Formula, System, Functional, Remark, "Co 2p3/2 binding energy (referenced to the Fermi level, calibrated to one measured line) [eV]"
bare Co(0001) slab, "surface Co atom (bonded to 9 Co, and to C of the adsorbate; 0.1 Å above the adsorbate-free surface's top heavy atom) beside intact adsorbed W(CO)6, coverage 1.19 per nm²", RPBE ΔSCF on r2SCAN+rVV10 geometries, "its lab check passed, but had no case like this; its calibration, in a metal, may not carry over; at best metastable, as a reacted form is lower; about the mean of a spin-split line", 778.39